DFT results

compound & case & functional & remark & result \\
\hline
Ge(100) (2×1) dimer surface, one SH and one H per dimer, SH on the same-side atom of successive dimers & reaction S-H* + InMe3 → S-InMe2* + CH4 (first ligand exchange), 1.28 nm² surface cell & transition-state theory on HSE06-D3(BJ)//r2SCAN+rVV10 & r2SCAN+rVV10 missed its lab check on barriers & log10 of the rate constant of crossing the barrier in s⁻¹ (from the adsorbed state, 300 °C) 7.2; log10 of the rate constant of crossing the barrier in s⁻¹ (from the adsorbed state, 400 °C) 8.0 \\
zinc-blende ZnS(110), with one H2S for each top Zn, a third of them split into SH and H & etch step *Zn + *SH + HCl(g) + H2O(g) → *Zn-Cl + H2O(g) + H2S(g) (HCl turning SH into H2S, with H2O as the proton's relay), 1.22 nm² cell & transition-state theory on r2SCAN+rVV10 & not checked against measurements; the reference surface relaxed to a lower form & log10 of the rate constant of crossing the barrier in s⁻¹ (from the adsorbed state, 25 °C) 2.8; log10 of the rate constant of crossing the barrier in s⁻¹ (from the adsorbed state, 250 °C) 7.6; log10 of the rate constant of crossing the barrier in s⁻¹ (from the adsorbed state, 600 °C) 10.2 \\
OH-terminated α-cristobalite SiO2(101) with 4.9 OH nm⁻² as single silanols & reaction O-GaMe2* + iPrOH → O-GaMe(OiPr)* + CH4 (co-reactant's ligand exchange; following O-H* + GaMe3 → O-GaMe2* + CH4; the grafted Ga is bonded to one O and one OH of the surface), 1.63 nm² supercell & transition-state theory on rev-vdW-DF2//r2SCAN+rVV10 & r2SCAN+rVV10 missed its lab check on barriers & log10 of the rate constant of crossing the barrier in s⁻¹ (from the adsorbed state, 100 °C) 0.3; log10 of the rate constant of crossing the barrier in s⁻¹ (from the adsorbed state, 200 °C) 3.0; log10 of the rate constant of crossing the barrier in s⁻¹ (from the adsorbed state, 300 °C) 4.7; log10 of the rate constant of crossing the barrier in s⁻¹ (from the adsorbed state, 400 °C) 6.0 \\
otherwise clean Si0.5Ge0.5(001)-2×1, strained to the lattice of Si (−2.0%) & reaction BCl* → B* + Cl* (decomposition of an adsorbed fragment; the group's Cl moves to a surface Ge atom that is bonded to its site) bridging neighbouring atoms of two dimers in one row (Si and Si), 2.36 nm² cell & transition-state theory on rev-vdW-DF2//r2SCAN+rVV10 & r2SCAN+rVV10 missed its lab check on barriers; a state with two lone dangling bonds may have a lower, spin-polarized form; one random arrangement of the alloy; the reference surface relaxed to a lower form & log10 of the rate constant of crossing the barrier in s⁻¹ (400 °C) 3.0; log10 of the rate constant of crossing the barrier in s⁻¹ (600 °C) 5.2; log10 of the rate constant of crossing the barrier in s⁻¹ (800 °C) 6.6; log10 of the rate constant of crossing the barrier in s⁻¹ (1000 °C) 7.6 \\